Computed values

Mg$_2$SrSn$_2$S$_5$ (space group I4/mmm); DFT-PBE (remark: doubtful: the gap is so narrow that the bands may be inverted); m$_e$*: 0.10 mₑ
Hf$_2$ZrTiO$_8$ (space group P2/m), +1.5% [001] uniaxial strain; DFT-PBEsol (remark: doubtful); m$_e$*: 1.49 mₑ
anatase (titanium dioxide), +1.5% (100) biaxial strain; mBJ; m$_e$*: 0.88 mₑ [expt.: unstrained TiO2 (anatase, I41/amd): electron mass 1 m_e (approximate)]
Cd4SiS6 (space group Cc); DFT-PBE; m$_e$*: 0.19 mₑ
Th$_2$CeO$_6$ (space group Immm), -1.6% [001] uniaxial strain; r²SCAN+D4 (remark: doubtful); m$_e$*: 9.10 mₑ
HfTiN$_2$Cl$_2$ (space group Pmm2); DFT (LDA) (remark: doubtful); m$_e$*: 0.44 mₑ
PbZrO3 (space group Amm2), -0.8% biaxial strain in the (001) plane; LAK; m$_e$*: 0.37 mₑ
magnesium orthosilicate (space group P$\bar{3}$m1), uniaxial [0001] strain of +2%, laterally clamped; DFT (LDA); m$_e$*: 0.41 mₑ
cesium sodium indium chloride (space group Fm$\bar{3}$m), (001)-plane biaxial strain: +1.6%, cell clamped out of plane; GLLB-SC; m$_e$*: 0.58 mₑ
cubic rubidium cadmium fluoride (space group Pm$\bar{3}$m), shear strain of +1.5% between the [001] and [110] directions; PBE+SOC; m$_e$*: 0.43 mₑ
HgZnS$_2$ (space group Cm), -3% [010] uniaxial strain; SCAN; m$_e$*: 0.10 mₑ
WMoTe$_4$ (space group P$\bar{6}$m2); DFT (LDA); m$_e$*: 0.47 mₑ
antimony selenide, isolated sheet; DFT-PBEsol; m$_e$*: 0.12 mₑ
MgZn$_3$O$_4$ (space group P3m1); RPBE (remark: doubtful: the differences between the cells may be largely numerical noise or rounding); m$_e$*: 0.24 mₑ
AlScFe$_2$O$_6$ (space group R3); mBJ; m$_e$*: 5.96 mₑ
MgHgZnTe$_3$ (space group Imm2), -2% [010] uniaxial strain; DFT (LDA); m$_e$*: 0.06 mₑ
HfSnO$_4$ (space group Pmn2$_1$), pressure: 2 GPa; DFT-PBE; m$_e$*: 0.36 mₑ
KBSi2O6 (space group P212121), at 1.5 GPa; r²SCAN+D3(BJ)-ATM; m$_e$*: 0.52 mₑ
CuAlCl$_2$Br$_2$ (space group Cm); PBE+D3(BJ); m$_e$*: 0.40 mₑ
PbSnS$_2$ (space group P3m1); r²SCAN+rVV10; m$_e$*: 0.54 mₑ
OsSbS (space group P2$_1$/c); DFT (LDA) (remark: doubtful); m$_e$*: 0.80 mₑ
GeSi$_3$O$_8$ (space group C2/m); DFT-PBE; m$_e$*: 0.40 mₑ
potassium zinc fluoride (space group Pm$\bar{3}$m), constrained to the KCdF$_3$ lattice; MS2; m$_e$*: 0.43 mₑ
WMo3O12 (space group Pm), +2.4% uniaxial strain along [100]; rev-vdW-DF2; m$_e$*: 1.17 mₑ